Calculated properties

Formula & Symmetry & measured & Method & Remark & ε$_{s}$ \\
\hline
HoTaO4 & C2/c & - & r²SCAN & - & 18.6 \\
monoclinic InLaBa$_{2}$Se$_{4}$ & P2/m & - & r²SCAN and r²SCAN+rVV10 & - & 19.2 \\
hexagonal HgRb$_{6}$S$_{4}$ & P6$_{3}$mc & - & r²SCAN and r²SCAN+rVV10 & - & 7.5 \\
triclinic yttrium thiophosphate & P$\bar{1}$ & - & r²SCAN and r²SCAN+rVV10 & - & 8.0 \\
hexagonal RbGe$_{3}$NbO$_{9}$ & P$\bar{6}$c2 & - & r²SCAN & - & 9.8 \\
Zn(IO3)(OH) & Cc & - & r²SCAN and r²SCAN+rVV10 & - & 8.4 \\
orthorhombic cesium molybdenyl iodate & Pna2$_{1}$ & - & r²SCAN & - & 12.7 \\
SrHfO3 & Pnma & static permittivity 31 (ceramic, at 1 MHz) & r²SCAN & - & 29.5 \\
monoclinic barium copper niobate & C2/m & Ba3CuNb2O9 (tetragonal): static permittivity 50 (ceramic, 298 K, approximate) & r²SCAN and HSE06 & - & 44.1 \\
orthorhombic VAgK$_{2}$Se$_{4}$ & Fddd & - & r²SCAN and r²SCAN+rVV10 & has imaginary modes & 8.3 \\
baghdadite (ZrCa$_{3}$Si$_{2}$O$_{9}$) & - & static permittivity 10.6 (ceramic, at microwave frequency) & r²SCAN & - & 11.6 \\
orthorhombic ordered Cd$_{0.5}$Zn$_{0.5}$S & Pna2$_{1}$ & - & r²SCAN & - & 8.8 \\
HfNF & P21/c & - & r²SCAN & - & 21.2 \\
tetragonal BiCa$_{2}$Ba$_{2}$SbO & I4mm & - & r²SCAN and r²SCAN+rVV10 & - & 20.5 \\
orthorhombic ZrLa$_{2}$Se$_{5}$ & Pnma & - & r²SCAN and r²SCAN+rVV10 & - & 21.7 \\
orthorhombic ZnCaSrP$_{2}$ & Cmc2$_{1}$ & - & r²SCAN & - & 15.8 \\
cubic titanium orthosilicate & F$\bar{4}$3m & Ti0.5Si0.5O2 (alloy): static permittivity 23 (sol-gel film calcined at 600 C, 0.5 kHz to 13 MHz, approximate) & r²SCAN & has imaginary modes & 4.7 \\
CsCuCl3 & P6122 & - & r²SCAN+rVV10 and HSE06 & - & 6.6 \\
monoclinic molybdenum trioxide & Pc & MoO3 (phase not stated): static permittivity 12 (77 K, at 10 kHz) & r²SCAN and r²SCAN+rVV10 & - & 21.2 \\
trigonal BiK$_{3}$As$_{6}$Se$_{12}$ & P$\bar{3}$ & - & r²SCAN and r²SCAN+rVV10 & - & 13.6 \\
olivine-type SnMn$_{2}$Se$_{4}$ & - & - & r²SCAN+rVV10 and PBEsol+U & - & 16.1 \\
orthorhombic ZnSmCsTe$_{3}$ & Cmcm & - & r²SCAN and r²SCAN+rVV10 & - & 11.9 \\
Sr2LaInTe4 & P2/m & - & r²SCAN and r²SCAN+rVV10 & - & 15.9 \\
trigonal Sn$_{2}$BaTe$_{3}$ & P$\bar{3}$m1 & - & r²SCAN and r²SCAN+rVV10 & - & 201.0 \\